Simulation summary

[r2SCAN+rVV10] fluorinated wurtzite ZnO(10-10), with 11.9 F per nm², top Zn atom (originally bonded to 4 F and 1 O) carrying 1 NH2 (the surface has 1 F fewer), 1.34 nm² cell (remark: the surface is metastable, as it has a lower form): Bader charge of the Zn atom = 1.35 e, combined Bader charge of the ligands = -0.45 e, displacement of the Zn atom away from the surface = 0.08 Å, bond length from the Zn atom to its nearest bonded surface atom = 1.97 Å, number of surface atoms still bonded to the Zn atom = 3